DFT results

Crystal & Space group & Case & Functional & Remark & Result \\
\hline
w-aluminium nitride & - & Mg substituting for Al next to Ti substituting for Al, charge -1, spin 1/2, about Cs symmetry, nucleus: Al with 4 N at 1.85 to 1.90 Å, 3.18 Å from the atom with the most spin, mean of 2 alike & HSE06 & - & quadrupole coupling constant CQ(²⁷Al) 2.26 MHz; asymmetry parameter η 0.89; spin density integrated over the atom's Voronoi cell 0.005 electrons; s-projected spin magnetization within the atom's PAW sphere 0.001 electrons; p-orbital spin population in the atom's PAW sphere 0.002 electrons \\
gas-phase formation of Ru(OH)₂Cl₂ and HCl from Ru(OH)Cl₃ and H₂O by protonolysis & - & - & ωB97M-V//ωB97X-D3(BJ) & this method missed its lab check on activation energies; the saddle lies below the separated products & ΔH‡(298 K) relative to separated reactants on the singlet surface -2.3 kJ mol⁻¹ \\
amorphous GaZnO_x (Ga/Zn = 1/1) & - & O atom (neighbours Ga at 1.86 Å (which has 4 O), Ga at 1.93 Å (4 O), Ga at 1.97 Å (4 O); 1.86 Å from the defect) at an O vacancy (charge +2; the missing O was bonded to 2 Ga and 1 Zn; nearest metals Ga at 2.0 Å, Ga at 2.4 Å, Zn at 2.7 Å, Ga at 3.5 Å and Ga at 3.7 Å), broadening = 1 eV, energy calibrated to expt. ZnO peak & r2SCAN with a full core hole & such values missed their lab check; a learned potential made the glass & E_onset (O K-edge, σ = 0.25 Mb) 532.38 eV; O K-edge XAS centroid (528–548 eV) 538.68 eV; photon energy of the 1st of 3 absorption maxima at the oxygen K edge 533.4 eV; photon energy of O K-edge absorption peak 2 of 3 538.5 eV; E_peak (O K-edge absorption, peak 3 of 3) 544.5 eV \\
one adsorbed Fe atom on the bare (100) surface of TiC & - & - & r2SCAN+rVV10 & - & shortest distance to an C atom at the most stable adsorption site 2.00 Å; Δz from the clean surface's topmost atom, at the most stable binding site 1.54 Å; Bader partial charge at the energetically preferred site 0.46 e; adatom local spin magnetic moment, magnitude, by Hirshfeld analysis at the energetically most favourable site 2.72 μ_B \\
loss of the CH₃CH(CH₂)CH₃ ligand from Al(CH₃CH(CH₂)CH₃)(CH₂CHCH₂)* to form Al(CH₂CHCH₂)* and CH₃CH(CH₂)CH₃* on the Al-terminated (100) surface of NiAl & - & - & rev-vdW-DF2 & - & dTS(Al-C), breaking bond 3.54 Å; absolute value of the transition-state imaginary frequency, frozen slab 16 cm⁻¹; net Bader charge on the adsorbate in the activated complex -2.20 e; change in forward activation energy on including zero-point energy -0.06 eV \\
Ba/Mo co-doped orthorhombic Pbcn HfO₂ with 3.12% Ba and 3.12% Mo on the cation sites & - & fully relaxed, single Hf₃₀BaMoO₆₄ SQS & r2SCAN+rVV10 & - & effective coordination number of O 2.8; mean bond length around O 2.071 Å \\
beta-carborundum & - & Al substituting for Si next to Al substituting for Si, energetically preferred configuration in each charge state & HSE06 & not checked against measurements & relaxation volume ΔV_rel of the 0 charge state 7.3 Å^3; (dE_f/dε_∥)_min over orientations, (001) biaxial strain, tension positive, q = 0 -168 meV/%; upper bound over defect orientations of the formation energy change per unit tensile biaxial strain in the (001) plane, defect charge 0 -86 meV/%; rate of change of the formation energy with uniaxial-stress tensile strain along [110], q = 0, lowest value over orientations -116 meV/%; strain sensitivity of the defect formation energy under [110] uniaxial tensile stress, signed maximum over orientations (q = 0) 26 meV/% \\
zinc-blende GeSi & F-43m & Na on Ge's site & r2SCAN & - & Bader charge on Na for defect charge state q = 0 0.80 e \\